DFT results

Q: What does r2SCAN+rVV10 give for Sr3Sc2HfAs6 (C2/m)?
A: The Bader volume averaged over Sr sites is 19.1 Å3, the Bader volume averaged over Sc sites is 11.5 Å3, the Bader volume averaged over Hf sites is 14.6 Å3 and the Bader volume averaged over As sites is 33.9 Å3.